Compound; Space group; Functional; Result
BiCr₂TiO₈; Cmmm, orthorhombic; r²SCAN+U; "Ti 3d orbital occupancy per atom 1.8; occupied Ti 3d band center relative to the Fermi level -4.16 eV; O 2p orbital occupancy per atom 4.9; occupied O 2p band center relative to the Fermi level -3.46 eV"
Sr₃Al₂TiO₈; P3̄m1, trigonal; DFT-r2SCAN; "Al 3p orbital occupancy per atom 0.7; band center ε_3p − E_VBM of occupied Al states -3.09 eV; Ti 3d orbital occupancy per atom 2.0; band center ε_3d − E_VBM of occupied Ti states -3.96 eV; O 2p orbital occupancy per atom 5.2; band center ε_2p − E_VBM of occupied O states -2.38 eV"